Calculated properties

We ran DFT-r2SCAN on LaCu₄Zn (space group Cmmm, #65) and found that its formation enthalpy is -0.19 eV/atom.
When K2NiF4-type Rb₂MgF₄ is calculated with DFT-HSE06, the computed energy gap is 8.74 eV.
We ran r2SCAN+U on BaCo₄GeO₇ (space group F4̄3m, #216) and found that its V/N is 12.0 Å³ per atom.
We ran DFT-r2SCAN on V3Rh5 (space group Amm2) and found that its V/N is 13.5 Å³ per atom.
When LaCuTc₂O₆ (space group R32, #155) is calculated with DFT-r2SCAN, the V/N is 11.7 Å³ per atom.
When SrFeIO₆ (space group P312, #149) is calculated with DFT-r2SCAN, the computed minimum vertical gap between the valence and conduction bands is 1.61 eV.
We ran r2SCAN with independent particles and G0W0's gap, at 589 nm on AlGe₂O₅(OH) (space group Pnma, #62) (gap: G0W0, wavelength: 589, thickness: 500) and found that its refractive index at 589 nm (for photon energies below the direct gap) is 1.80 and its refractive-index anisotropy Δn at 589 nm (when below the direct energy gap) is 0.048.
When Ba₂SiS₄ (barium orthothiosilicate) (space group Ama2, #40) is calculated with r2SCAN+rVV10, the total magnetic moment per atom is 0.00 μ_B/atom.
When alpha-uranic oxide (space group P3̄m1, #164) is calculated with r2SCAN+rVV10, the formation enthalpy is -3.20 eV/atom. In experiments on UO3 (phase not stated), the formation enthalpy is -294 kcal/mol (298 K).
When BaRu₂O₆ (space group Amm2, #38) is calculated with DFT-r2SCAN, the V/N is 13.6 Å³ per atom.
We ran DD-r2SCANH with spin-orbit coupling on CsMgP (space group P4/nmm, #129) and found that its computed energy gap is 2.38 eV.
When GdAg₂Ge₂ (space group I4/mmm, #139) is calculated with DFT-r2SCAN, the formation enthalpy is -0.39 eV/atom.